Simulation summary

According to HISS, vanadium (V, which isn't a vacancy) on Si's site next to interstitial H in 4H-SiC (P63mc) (on the hexagonal site of Si, net spin 2 μB at charge 0 and 1 μB at charge -1, in a metastable form at charge 0) (remark: a lower electronic state was found; one vibration describes it poorly; such barriers missed their lab check, and real ones can be far lower) has a classical capture barrier from the configuration-coordinate curves (electron capture at charge 0) of 0.06 eV and a Marcus capture barrier (electron capture at charge 0) of 0.05 eV.